First-principles data

crystal; system; functional; remark; result
a free-standing (110) film of 6 cation layers cut from tetragonal (P42/nmc) ZrO2; indexed on a 3.6 × 3.6 × 5.2 Å cell, with 2 H2O taken up on each face per 26 Å² cell; HSE06 on r2SCAN+rVV10 geometries; "not checked against measurements; sensitive to the arrangement of H; the k-mesh can miss a band edge"; "mean ionization potential (IP) of the top and bottom surfaces 6.71 eV; average electron affinity (EA) of the top and bottom surfaces 0.94 eV; calculated E_gap (counting any surface states) 5.8 eV"
m-HfO2 (-111) slab in vacuum (P21/c, 6 cation layers); bare, doped with 2 N for O and 1 O vacancy per 44 Å² cell, dopants in the second cation layer; r2SCAN+rVV10; "not checked against measurements; the k-mesh can miss a band edge"; "ionization energy (IE) on the side nearer the dopant atoms 6.95 eV; ionization energy at the surface far from the dopants 6.62 eV; electron affinity of the surface near the dopants 3.64 eV; EA (far face) 3.31 eV; calculated E_gap (counting any surface states) 3.3 eV"
substrate-free Hf0.5Zr0.5O2 film with a thickness of 8 cation layers, cut parallel to the (101) plane of the polar Pca21 crystal; P ∥ c, alt. Hf/Zr planes, O swapped for 2 F on both sides, 2× per side per 37 Å²; r2SCAN+rVV10; "not checked against measurements; it may have no barrier to the lower form; only metastable; the k-mesh can miss a band edge"; "surface ionization energy at the positive end of the polarization 7.78 eV; IP on the negative side of the polarization 9.60 eV; EA of the positively polarized surface 3.95 eV; E_vac − E_CBM at the negative polar face 5.76 eV; calculated E_gap (counting any surface states) 3.8 eV"